First-principles data

With GGA-PBEsol, we obtain for monoclinic CoCu2 (#12) (using the IrCu2 cell parameters) a density of states within about 0.2 eV of the Fermi level of 1.011 states/eV per atom, a spin polarisation near the Fermi level of -68.30 % and a largest spin moment on one atom of 1.717 μB. Calculations on cubic La3AlO (#221) (+3.38% shear deformation between [110] and [001]) with GGA-PBEsol yield a density of states within about 0.2 eV of the Fermi level of 0.605 states/eV per atom, a Drude plasma energy (mean over directions) of 4.172 eV, a resistivity times mean free path, ρλ (mean over directions) of 15.71 10⁻¹⁶ Ω m², an energy relative to the unstrained cell of 3.344 meV/atom and a shear stress of 1.250 GPa.